{"formula": "ZrN (zirconium nitride)", "sg": "Fm-3m, #225", "case": "Mg solute, chemical potentials bounded by the elemental phases or spontaneous vacancy formation, competing compounds not considered", "xc": "r2SCAN", "remark": "this method missed its lab check", "activation energy for Zr-vacancy-mediated diffusion at equilibrium under Zr-rich conditions, referenced to the most stable site [eV]": 6.31, "equilibrium activation energy for diffusion by the Zr vacancy mechanism, relative to its most stable site (N-rich limit) [eV]": 4.09}
{"formula": "ZrSi2", "sg": "Cmcm", "case": "dissolved Nb, rich limits set by the pure elements or spontaneous vacancies, ignoring other compounds", "xc": "r2SCAN", "remark": "this method missed its lab check", "activation energy for Zr-vacancy-mediated diffusion at equilibrium under Zr-rich conditions, referenced to the most stable site [eV]": 8.32, "equilibrium activation energy for diffusion by the Zr vacancy mechanism, relative to its most stable site (Si-rich limit) [eV]": 6.68}